A N_F center in alpha-aluminum fluoride (R-3c, rhombohedral) was studied in DD-RSH-CAM (remark: the host's gap may be too wide), where its (+1/0) donor level above the valence band equals 5.92 eV, its donor ionization energy (+1/0) equals 9.60 eV, its acceptor ionization energy (0/-1) equals 10.75 eV, its (0/-1) acceptor level below the conduction band equals 4.77 eV, its (-1/-2) double acceptor level above the valence band equals 13.31 eV and its (-1/-2) double acceptor level below the conduction band equals 2.20 eV.

An As_O center in tetragonal barium titanate (P4mm, tetragonal) (1b site, CN = 2 (Ti), d_avg = 2.05 Å) was studied in DD-RSH-CAM (remark: the perfect host is probably unstable at 0 K; an unsure finite-size correction; this method missed its lab check), where its (+5/+3) transition level above the valence band equals 2.24 eV and its (+5/+3) transition level below the conduction band equals 2.12 eV.

F on O's site next to interstitial H in HfO2 (Pca21) (in its lowest form at each charge) was studied in DD-r²SCAN (remark: not checked against measurements), where its (0/-2) transition level above the valence band equals 5.84 eV, its linear pressure coefficient of ε(0/-2) − E_VBM equals 14 meV/GPa and its pressure dependence of the (0/-2) level depth below E_C, d(E_C − E_T)/dP equals -2 meV/GPa.

A B_i center in rhombohedral yttrium oxyfluoride (R-3m, rhombohedral) was studied in r²SCAN with HSE06 band edges (remark: a lower state may be missing; a charge may not be stable; the host's gap may be too narrow), where its acceptor ionization energy (0/-1) equals 5.02 eV, its (0/-1) acceptor level below the conduction band equals 1.62 eV, its (-1/-2) double acceptor level above the valence band equals 5.18 eV and its (-1/-2) double acceptor level below the conduction band equals 1.45 eV.

Within r²SCAN with HSE06 band edges, interstitial N in wurtzite ZnO (P63mc) (remark: a lower state may be missing; the host's gap may be too narrow) is found to have a (+1/0) donor level above the valence band of 1.96 eV and a donor ionization energy (+1/0) of 0.58 eV.

Nb on Se's site in free-standing monolayer 2H-WSe2 was studied in r²SCAN+rVV10 (remark: such values missed their lab check), where its (+1/0) donor level above the valence band equals 0.64 eV, its donor ionization energy (+1/0) equals 1.06 eV, its (+1/0) transition level referenced to vacuum equals -4.70 eV, its acceptor ionization energy (0/-1) equals 1.81 eV, its (0/-1) acceptor level below the conduction band equals -0.11 eV and its (0/-1) transition level referenced to vacuum equals -3.53 eV.

Within r²SCAN with HSE06 band edges, an Al_i center in alpha-quartz silica (remark: a lower state may be missing; an unsure finite-size correction; the host's gap may be too narrow; the carriers probably lie mostly on the host's atoms) is found to have a (+3/+1) transition level above the valence band of 3.35 eV and a (+3/+1) transition level below the conduction band of 4.45 eV.

Within r²SCAN+rVV10, antimony substituting for germanium in a free-standing black-phosphorus-like puckered GeSe monolayer (remark: the same atoms are lower as another defect; an unsure charge correction; such values missed their lab check) is found to have a (-1/-2) double acceptor level above the valence band of 2.03 eV, a (-1/-2) double acceptor level below the conduction band of -0.43 eV and a (-1/-2) transition level referenced to vacuum of -2.96 eV.